Formula	Symmetry	System	Functional	Remark	Result
Ca2FeCuO4	Cmmm	-	DFT-r2SCAN	-	V/N 12.0 Å³ per atom
ZrCd2Sb	I-4m2	-	DFT-r2SCAN	-	V/N 22.0 Å³ per atom
C2Hf3S2Sc	P3m1	-	DFT-r2SCAN	-	ΔH_f -1.56 eV/atom
C14H24Si2	C2/m	at 1.5 GPa	r2SCAN+rVV10	doubtful	m_e* 1.85 m₀
Co2NiTi3	C2/c	uniaxially strained by -1.5% along [001]	vdW-DF	-	average DOS within approximately ±0.4 eV of the Fermi level 0.735 states/eV per atom
MoO6W	P4mm	uniaxially strained by -0.8% along [110]	DFT-r2SCAN	doubtful: two programs disagree under PBEsol	reciprocal of the direction-averaged inverse hole effective mass 1.779 m₀
RbCdCl2Br	P4/mmm	+2% uniaxial strain along [001], other dimensions held	DFT-PBEsol	doubtful	reciprocal of the direction-averaged inverse hole effective mass 0.535 m₀
BaCuGaS3	Cmcm	-	PET-MAD-S 1.6 (machine-learned potential)	-	V/N 20.5 Å³ per atom